Simulation summary

r2SCAN+rVV10 gives the V_O + 2F defect close to the a-SiO2/1L-MoS2 interface (1.8 angstroms inside the SiO2 (amorphous) from interface 1) (remark: one site in one model; not checked against measurements) a binding energy (positive if bound) relative to 2 separate atoms of interstitial F 6.9 Å into the amorphous SiO2 (Fermi level at mid-gap of monolayer MoS2) of 6.60 eV and a binding energy (positive if bound) relative to 2 separate atoms of interstitial F 6.9 Å into the amorphous SiO2 (Fermi level at the CBM of monolayer MoS2) of 4.87 eV.